{"formula": "amorphous InGaZnO4 with 6.9 OH per nm²", "case": "reaction O-H* + O-ZnEt* → (O)2Zn* + C2H6 (later ligand exchange; following O-H* + ZnEt2 → O-ZnEt* + C2H6; the grafted Zn is bonded to two O of the surface), 1.16 nm² cell", "xc": "r2SCAN+rVV10", "remark": "this method missed its lab check on barriers; a higher saddle may lie on the way; may be largely strain; one patch of a glass that a learned potential made", "energy barrier [eV]": 1.72, "reverse barrier from the adsorbed products [eV]": 0.91}
{"formula": "amorphous SiO2 with 4.1 OH per nm²", "case": "reaction O-H* + SiH2I2 → O-SiH2I* + HI, 1.45 nm² cell", "xc": "rev-vdW-DF2//r2SCAN+rVV10", "remark": "r2SCAN+rVV10 missed its lab check on barriers; one patch of a glass that a learned potential made; the slab has a lower form", "activation barrier from the adsorbed state [eV]": 0.93, "E_TS relative to the separated reactants [eV]": 0.25}